Computed values

Crystal & Symmetry & Method & ΔR between polarizations at 1550 nm [points] \\
\hline
RbB4N4 & P-3m1 & r2SCAN+rVV10 & 46 \\